First-principles data

* hydroxylated monoclinic HfO$_2$($\bar{1}$11) surface carrying 2.3 terminal and 2.3 bridging OH per nm², modified by F substitution of OH at 3.1 per nm², recoil ejection of HfF from the surface, E$_{recoil}$ = 22.6 eV applied to HfF as a whole along the outward surface normal, 5 Hf-O and 1 Hf-F surface bonds, Hf 1.85 Å below the topmost atom, 1.31 nm² cell, 0 K, single trajectory, desorbing fragment = kicked atoms and any ligands dragged along, minus those lost: r2SCAN molecular dynamics (remark: may be off, as the trajectory didn't conserve energy well) magnetic moment within the departing fragment's atomic spheres at 113.8 fs 0.00 μ_B, magnetic moment within the departing fragment's atomic spheres at 148.3 fs 0.00 μ_B, magnetic moment within the departing fragment's atomic spheres at 179.8 fs 0.00 μ_B, magnetic moment within the departing fragment's atomic spheres at 214.3 fs 0.00 μ_B, magnetic moment within the departing fragment's atomic spheres at 256.3 fs 0.00 μ_B